We ran r²SCAN+rVV10 with HSE06 band edges on the tetragonal thulium oxyiodide (001)/cubic gallium arsenide (110) heterointerface (remark: 4f levels left out) and found that its E_v(film) - E_v(substrate) is -1.54 eV and its E_c(film) - E_c(substrate) is 1.16 eV.
When F-43m ZnS(110) on Pnma Ca2GeO4(010) is calculated with r²SCAN+rVV10 with HSE06 band edges, the E_v(film) - E_v(substrate) is 1.80 eV and the E_c(film) - E_c(substrate) is -0.247 eV.
We ran r²SCAN on Li2PtAl (F-43m) and found that its formation energy is -0.7 eV/atom.
We ran HSE06 with r²SCAN's spin-orbit shift on YOBr on HfSeS and found that its computed band gap of the bottom layer is 1.41 eV and its computed band gap of the top layer is 5.89 eV.
We ran r²SCAN+rVV10 with HSE06 band edges on a cubic HfRu(100) contact on hexagonal tungsten disulfide (0001) (remark: this method failed a lab check: a barrier's change between two metals on one substrate) and found that its E_c − E_F at the interface is 0.706 eV and its E_F − E_v at the interface is 0.798 eV.
We ran r²SCAN+rVV10 with HSE06 band edges on an α-Co2Si(001) contact on trigonal silica(10-10) (remark: this method failed a lab check: a barrier's change between two metals on one substrate) and found that its E_c − E_F at the interface is 3.04 eV and its E_F − E_v at the interface is 4.82 eV.
When tetragonal CoPt(100) deposited on cubic cadmium telluride (110) is calculated with r²SCAN+rVV10 (remark: this method failed a lab check: work of separation), the interface separation energy is 1.88 J m-2.
When Fm-3m Rb2PbCl6(111) on Pmn21 Cu2MgSiS4(010) is calculated with r²SCAN+rVV10, the interface separation energy is 0.405 J m-2, the shortest film–substrate distance is 2.33 Å and the interface dipole potential is 0.451 eV.